Calculated properties

When the gas-phase dissociative ionization e⁻ + TiH(iPr)3 → TiH(iPr)2 + iPr⁺ + 2 e⁻ is calculated with ωB97M-V//ωB97X-D3(BJ) (remark: not checked against measurements), the thermochemical threshold energy at 0 K is 9.49 eV.
When the gas-phase dissociative ionization e⁻ + MnCp(CO)(CNMe) → Mn(CO)(CNMe) + Cp⁺ + 2 e⁻ (CNMe: methyl isocyanide) is calculated with B2GP-PLYP-D3(BJ)//ωB97X-D3(BJ) (remark: not checked against measurements; a ground state's spin is unsure; spin-contaminated), the thermochemical threshold energy at 0 K is 11.72 eV.
We ran ωB97M-V//ωB97X-D3(BJ) on the gas-phase dissociative electron attachment e⁻ + W(CO)4(PMe3) → W(CO)4⁻ + PMe3 (remark: not checked against measurements) and found that its thermochemical threshold energy at 0 K is 0.30 eV.
We ran PBE0-D3(BJ)//ωB97X-D3(BJ) on the gas-phase dissociative electron attachment e⁻ + CoCp(SMe2) → Co(SMe2) + Cp⁻ (remark: not checked against measurements; a ground state's spin is unsure) and found that its thermochemical threshold energy at 0 K is 1.93 eV.